Task: estimate the HSE06 on r2SCAN+rVV10 geometries result for polar Pca2₁ ZrO2 with cation-site fractions of 9.38% La and 9.38% V (stress-free, one quasi-random Zr26La3V3O64 cell, lowest unconstrained path found for polarization reversal in 32 formula units) (remark: the polar phase is strongly distorted).
Answer: calculated energy band gap (at the transition state) 3.3 eV

Task: estimate the LDA result for an AP-stacked heterobilayer of GaSe-structured AlSe over SnS2 with the AbC AccA stacking sequence (sites lettered from the bottom, anions in capitals, strained to a common lattice) (remark: not checked against measurements).
Answer: calculated energy band gap 0.7 eV

Task: estimate the HSE06 on r2SCAN+rVV10 geometries result for zinc blende AlN with Be on 25% of the cation sites and Ge on 25% of the cation sites (stress-free, one quasi-random Al24Be12Ge12N48 cell) (remark: this method missed its lab check).
Answer: calculated energy band gap (counting any defect levels) 3.8 eV

Task: estimate the HSE06 on r2SCAN+rVV10 geometries result for an anatase TiO2/SnO2 (001) superlattice (2 and 1 cation planes in turn, stress-free, space group I41/amd) (remark: not checked against measurements).
Answer: calculated energy band gap 3.8 eV